DFT (r2SCAN) predicts that monoclinic MnCuLa<sub>2</sub>Sr<sub>2</sub>O<sub>8</sub> (C2/m, no. 12) has a mean local plus induced spin moment per Cu atom of 0.64 μB and a mean local plus induced spin moment per Mn atom of 2.99 μB.
r²SCAN+U+rVV10 gives monoclinic CrYCl<sub>6</sub> (C2, no. 5) a mean local plus induced spin moment per Cr atom of 3 μB.